At the r2SCAN+rVV10 level, a surface Si atom (bonded to 4 Ni and Si, and to C of the adsorbate; 0.2 Å above the adsorbate-free surface's top heavy atom) beside reacted AlEt3 (split into C4H10Al (on Ni) and C2H5 (on Si)) on pristine (010) facet of Pnma NiSi (smallest lattice constant b) (adsorbate coverage of 0.89 per nm²) (remark: the thin slab distorts; the surface is metastable, as it has a lower form; other products may be lower) shows a smallest bond length d(Si–Ni) of 2.32 Å, a d_max(Si–Ni) of 2.48 Å, a bonded Si–Si distance of 2.47 Å and a surface–adsorbate Si–C bond length of 1.91 Å.